{"formula": "LiMnP3O9", "sg": "P212121", "xc": "r2SCAN+U", "shear modulus [GPa]": 39, "E [GPa]": 100}
{"formula": "Cu4Be", "sg": "I4/mmm", "case": "(105) surface plane, slab: large", "xc": "the study of adsorption in BEEF-vdW (on RPBE's structures)", "BEEF-vdW ensemble uncertainty in the Cl adsorption energy [eV]": 0.16, "BEEF-vdW ensemble spread in ΔE_ads(OH) [eV]": 0.33, "BEEF-vdW ensemble uncertainty in the adsorption energy difference between Cl and OH [eV]": 0.23}
{"formula": "Ga2BAs3", "sg": "Cmc21", "case": "(110) surface plane", "xc": "DFT (r2SCAN)", "E_surf [J/m^2]": 0.69}
{"formula": "RbPtGa4Ge2", "sg": "P4/mmm", "xc": "r2SCAN+rVV10", "calculated density [g/cm^3]": 6.72, "E_compound − E_competing phases [meV per atom]": 42, "cohesive energy [eV per atom]": 3.70, "density of states at the Fermi level [per eV per atom]": 0.30}
{"formula": "BiBO3", "sg": "P21/c", "xc": "HSE06 with spin-orbit coupling", "computed energy band gap [eV]": 3.95}
{"formula": "Hf3N", "sg": "R-3m", "case": "(10-11) surface plane", "xc": "DFT (r2SCAN)", "E_vac − E_F [eV]": 3.59}
{"formula": "KB3C2N2", "sg": "P-6", "case": "(0001) surface plane", "xc": "r2SCAN+rVV10", "remark": "may be polar", "E_surf [J/m^2]": 0.40}
{"formula": "KGa3O5", "sg": "Pna21", "xc": "DFT (r2SCAN)", "calculated density [g/cm^3]": 4.24, "cohesive energy [eV per atom]": 4.66}